Computed values

Crystal, Space group, Method, Remark, Result
NaPO3NH3, P63, r2SCAN, -, effective mass of electrons in the (001) plane 0.54 m₀; electron effective mass me* along the c direction 0.47 m₀
Cu2Zn7Ga2, C2/m, r2SCAN, elastically unstable, elastic constant C46 -4.4 GPa
Ag3AuZn3, "Cmmm, No. 65", r2SCAN, -, 4d-projected electron count per Ag site in the occupied bands 9.9; centre of gravity of the occupied Ag 4d states with respect to the Fermi energy -5.02 eV; 5d-projected electron count per Au site in the occupied bands 9.8; centre of gravity of the occupied Au 5d states with respect to the Fermi energy -5.04 eV; 3d-projected electron count per Zn site in the occupied bands 10; centre of gravity of the occupied Zn 3d states with respect to the Fermi energy -7.68 eV
YAlTe2, "Pm, No. 6", r²SCAN+rVV10, -, elastic constant C11 84.0 GPa; elastic constant C12 40.3 GPa; elastic constant C13 36.1 GPa; elastic constant C22 103 GPa; elastic constant C23 36.7 GPa; elastic constant C33 93.8 GPa